Simulation summary

We ran r2SCAN on an O atom (bonded to 1 In, 1 Ga and 1 Zn; 3.99 Å from the defect) at an O vacancy (charge +2; the missing O was bonded to 1 In and 2 Ga; nearest metals In at 2.5 Å, Ga at 2.6 Å, Ga at 2.8 Å, Zn at 3.3 Å and Zn at 3.3 Å) in low-density a-InGaZnO4 (ρ = 4.75 g/cm³) (remark: such values missed their lab check; a learned potential made the glass) and found that its ¹⁷O C_Q is 5.13 MHz and its asymmetry parameter of the nuclear quadrupole interaction is 0.47.